Simulation summary

| compound | space group | theory | result | measured |
|---|---|---|---|---|
| MnCoAs | #189 | DFT (r2SCAN) | D_calc 7.95 g/cm3; crystal binding energy relative to isolated atoms 3.89 eV per atom; density of states at the Fermi energy 0.475 per eV per atom | - |
| HfIrH | #63 | DFT (r2SCAN) | D_calc 16.04 g/cm3; energy above the lowest-energy combination of other phases 81 meV atom⁻¹; crystal binding energy relative to isolated atoms 5.92 eV per atom; density of states at the Fermi energy 0.34 per eV per atom | - |
| Pa₃NbS₄ | #166 | DFT (r2SCAN) | D_calc 9.63 g/cm3; energy above the lowest-energy combination of other phases 122 meV atom⁻¹; crystal binding energy relative to isolated atoms 6.16 eV per atom; density of states at the Fermi energy 1.31 per eV per atom | - |
| 4H-aluminium nitride | #186 | DFT (r2SCAN) | D_calc 3.27 g/cm3; energy above the lowest-energy combination of other phases 13 meV atom⁻¹; crystal binding energy relative to isolated atoms 5.81 eV per atom | AlN (wurtzite, P63mc): density 3230 kg/m³ (300 K), cohesive energy 5.83 eV per atom |
| Rb3Mn2Pd2F12 | Pmm2 | r2SCAN+U | D_calc 4.56 g/cm3 | - |
| calcium dodecaboride (CaB₁₂) | #225 | DFT-PBE | D_calc 2.66 g/cm3; crystal binding energy relative to isolated atoms 6.04 eV per atom; density of states at the Fermi energy 0.03 per eV per atom | - |
| europous sulfate (EuSO₄) | #63 | DFT (r2SCAN) | D_calc 4.74 g/cm3; energy above the lowest-energy combination of other phases 5 meV atom⁻¹; crystal binding energy relative to isolated atoms 5.10 eV per atom | EuSO4 (BaSO4 type, Pnma): density 5.38 g/cm³ (X-ray diffraction) |
| Os₂ReO₆ | #136 | DFT-PBEsol | D_calc 11.46 g/cm3; density of states at the Fermi energy 0.39 per eV per atom | - |